Q: What does r2SCAN give for Ga substituting for Si (site 2 of 3) in YFe6Si6 (space group P6/mmm) (1 in 18)?
A: The lattice constant a is 4.960 Å, the lattice constant c is 7.959 Å, the mean distance from the doped site to its 6 nearest neighbours is 2.483 Å and the change in volume per atom is 0.743 %.

Task: estimate the r2SCAN result for Ti2RuNi2Al5 (space group P4/mmm, tetragonal).
Answer: lattice constant a 2.906 Å, lattice constant c 16.42 Å, density 5.377 g/cm³, mean distance to the nearest neighbour 2.595 Å and shortest distance between two atoms 2.484 Å

Q: What does r2SCAN give for a Cd_Ga center (next to 4 As) in ordered GaAs0.8Sb0.2 (space group I-4, tetragonal) (1/20 substitution)?
A: The lattice constant a is 9.130 Å, the lattice constant c is 5.776 Å, the mean distance from the doped site to its 4 nearest neighbours is 2.603 Å and the change in volume per atom is 0.949 %.

Task: estimate the r2SCAN result for a Zn_Mg center in Mg2Ag5Cu (space group Pbam, orthorhombic) (1/8 substitution).
Answer: lattice constant a 5.744 Å, lattice constant b 11.33 Å, lattice constant c 4.080 Å, mean distance from the doped site to its 12 nearest neighbours 2.838 Å and change in volume per atom -0.780 %

Q: What does HSE06 give for ordered Mg0.5Hg0.5S (space group Cm, monoclinic)?
A: The lattice constant a is 13.59 Å, the lattice constant b is 4.113 Å, the lattice constant c is 7.045 Å, the density is 4.954 g/cm³, the mean distance to the nearest neighbour is 2.478 Å and the β of the conventional cell is 100.3 °.

Q: What does r2SCAN give for Sb substituting for Pt in Sr3CuPtO6 (space group C2/c) (1 in 4) (remark: not the ground state)?
A: The lattice constant a is 9.354 Å, the lattice constant b is 9.765 Å, the lattice constant c is 6.735 Å, the mean distance from the doped site to its 6 nearest neighbours is 1.995 Å and the change in volume per atom is 1.026 %.

Q: What does r2SCAN give for Pd substituting for Ir in CaZrIr4Si4 (space group P4/mmm) (1 in 12)?
A: The lattice constant a is 4.017 Å, the lattice constant c is 9.949 Å, the mean distance from the doped site to its 4 nearest neighbours is 2.432 Å and the change in volume per atom is 0.183 %.

Task: estimate the r2SCAN result for Ti3TaSn2 (space group P-3m1, trigonal).
Answer: lattice constant a 4.687 Å, lattice constant c 5.713 Å, density 8.584 g/cm³, mean distance to the nearest neighbour 2.783 Å and shortest distance between two atoms 2.746 Å

Q: What does r2SCAN give for Nb2WCo9 (space group R3m, rhombohedral)?
A: The lattice constant a is 5.087 Å and the lattice constant c is 18.49 Å.

Task: estimate the r2SCAN result for a Sb_Cr center in Nb6MoCr (space group I4/mmm, tetragonal) (1/4 substitution).
Answer: lattice constant a 4.589 Å, lattice constant c 13.05 Å, mean distance from the doped site to its 8 nearest neighbours 2.873 Å and change in volume per atom 1.912 %

Task: estimate the r2SCAN result for BaZn3Ga (space group I4mm, tetragonal).
Answer: lattice constant a 4.517 Å, lattice constant c 10.74 Å, density 6.113 g/cm³, mean distance to the nearest neighbour 2.784 Å and shortest distance between two atoms 2.607 Å

Q: What does r2SCAN give for an Ag_Mo center in TiNbMo2 (space group P4/mmm, tetragonal) (1/16 substitution)?
A: The lattice constant a is 4.514 Å, the lattice constant c is 3.191 Å, the mean distance from the doped site to its 8 nearest neighbours is 2.817 Å and the change in volume per atom is 0.464 %.

Task: estimate the r2SCAN result for HfZr2 (space group P6/mmm, hexagonal).
Answer: lattice constant a 5.008 Å and lattice constant c 3.127 Å

Task: estimate the PBEsol result for In2GaAs3 (space group C2221).
Answer: lattice constant a 5.958 Å, lattice constant b 17.81 Å, lattice constant c 5.943 Å, density 5.520 g/cm³, mean distance to the nearest neighbour 2.527 Å and shortest distance between two atoms 2.476 Å

Task: estimate the r2SCAN result for Al substituting for Ge (site 1 of 3) in Ge3Si (space group P21/m) (1 in 48).
Answer: lattice constant a 6.532 Å, lattice constant b 3.951 Å, lattice constant c 6.841 Å, mean distance from the doped site to its 4 nearest neighbours 2.443 Å and change in volume per atom 0.144 %

Q: What does r2SCAN give for Pd4Au2Cu5 (space group C2/m, monoclinic)?
A: The lattice constant a is 13.50 Å, the lattice constant b is 3.872 Å, the lattice constant c is 6.161 Å, the density is 12.33 g/cm³, the mean distance to the nearest neighbour is 2.638 Å and the β of the conventional cell is 108.0 °.